Calculated properties

Task: estimate the r2SCAN+SOC result for Sb substituting for Ge in Si7C5Ge2 in Imm2 (1 in 4) (remark: doubtful: it includes the strain energy of another functional's geometry).
Answer: substitution energy 0.98 eV

Q: What does HSE06 give for Zn substituting for In (9-fold site) in La5In3O in Fmmm (1 in 12)?
A: The substitution energy is 0.89 eV.

Q: What does rVV10 give for tellurium-site iodine (site 1 of 4) in HfSe2Te4Zr2 in No. 1 (1 in 16)?
A: The substitution energy is -0.61 eV.

Task: estimate the PBEsol result for Hf substituting for In in InBi in P4/nmm (1 in 16) (remark: doubtful: it relaxed to a cell whose proportions differ from the given one's by over 8%).
Answer: substitution energy 0.53 eV

Task: estimate the r2SCAN+D3(BJ) result for sulfur-site phosphorus (next to 3 Ti) in MoS2Se2Ti in No. 156 (1 in 8).
Answer: substitution energy 2.39 eV

Task: estimate the MACE-MPA-0 (machine-learned potential) result for Nb substituting for Np in NpP in Fm-3m (1 in 16).
Answer: substitution energy 0.18 eV

Q: What does PBEsol give for Sn substituting for Pb (next to 5 S and 1 Se) in Pb3S2Se in P4/mmm (1 in 12)?
A: The substitution energy is 0.20 eV.

Task: estimate the HSE06 result for nitrogen-site oxygen (next to 4 Ti and 2 Zr) in N4Ti3Zr in No. 139 (1 in 16) (remark: doubtful: the cell isn't fully relaxed).
Answer: substitution energy -1.66 eV

Q: What does r2SCAN give for Tl substituting for In (site 2 of 2) in Mg12RhIn3 in P4/mmm (1 in 6)?
A: The substitution energy is 0.21 eV.

Q: What does r2SCAN give for silicon-site rhenium in orthorhombic Se2Si in No. 72 (1 in 16) (remark: doubtful: it includes the strain energy of another functional's geometry)?
A: The substitution energy is 2.84 eV.

Q: What does AM05 give for palladium-site tantalum in Cu3Au-type Cu3Pd (1 in 8) (remark: doubtful: it includes the strain energy of another functional's geometry)?
A: The substitution energy is 1.35 eV.

Q: What does PET-OMat-S (machine-learned potential) give for gallium-site aluminum in GaSc2Zn in No. 123 (1 in 8)?
A: The substitution energy is 0.35 eV.

Q: What does rVV10 give for selenium-site phosphorus (site 4 of 4) in ReSe8W3 in No. 44 (1 in 16)?
A: The substitution energy is -0.09 eV.

Q: What does HSE06 give for Sn substituting for Si in Be2Si2P3As in C2 (1 in 16)?
A: The substitution energy is 0.81 eV.

Task: estimate the LDA result for Sb substituting for Ge (site 1 of 3) in SiGe in P3m1 (1 in 12).
Answer: substitution energy 0.95 eV

Q: What does HSE06 give for zirconium-site hafnium in C2TaZr in No. 166 (1 in 8)?
A: The substitution energy is -0.09 eV.

Q: What does mBEEF give for yttrium-site lead (site 2 of 3) in B-type O3Y2 (1 in 12) (remark: doubtful: it includes the strain energy of another functional's geometry)?
A: The substitution energy is 7.95 eV.

Task: estimate the r2SCAN result for indium-site cadmium in Au6In in No. 123 (1 in 4).
Answer: substitution energy -0.14 eV

Task: estimate the r2SCAN result for ruthenium-site gold in RuSn2 in No. 140 (1 in 8).
Answer: substitution energy -0.01 eV

Task: estimate the LDA result for Se substituting for Te (next to 3 Sc) in Sc2GeSb2Te7 in P-3m1 (1 in 21) (remark: doubtful: it includes the strain energy of another functional's geometry).
Answer: substitution energy -0.63 eV

Task: estimate the PBEsol result for yttrium-site zirconium in CFe2Ga2Y in No. 123 (1 in 4).
Answer: substitution energy 0.52 eV

Task: estimate the r2SCAN+rVV10 result for molybdenum-site niobium in D019 Co3Mo (1 in 6) (remark: doubtful: it includes the strain energy of another functional's geometry).
Answer: substitution energy -0.64 eV

Task: estimate the LDA result for magnesium-site iridium in MgO3Si post-perovskite in No. 63 (1 in 6) (remark: doubtful: it includes the strain energy of another functional's geometry).
Answer: substitution energy 9.06 eV

Q: What does HSE06 give for Pd substituting for Mo in MoO3-II in P21/m (1 in 8) (remark: doubtful: it includes the strain energy of another functional's geometry)?
A: The substitution energy is 10.08 eV.